orthorhombic Sr2Cu3O5 [Immm, No. 71] / r²SCAN / electron DOS effective mass 4.9 m_0 / effective density of states for electrons at room temperature 2.7e+20 per cm³ / splitting between the lowest CB and the next like-spin CB 0.11 eV / effective mass of holes 1.6 m_0 / m_h* (DOS) 3.2 m_0 / N_V (300 K) 1.5e+20 per cm³
tetragonal LiScVF6 [P42nm, No. 102] / r2SCAN+U / electron DOS effective mass 6.9 m_0 / effective density of states for electrons at room temperature 4.6e+20 per cm³ / splitting between the lowest CB and the next like-spin CB 0.00 eV / separation between the spin-up and spin-down conduction band minima 0.04 eV / effective mass of holes 48 m_0 / m_h* (DOS) 13 m_0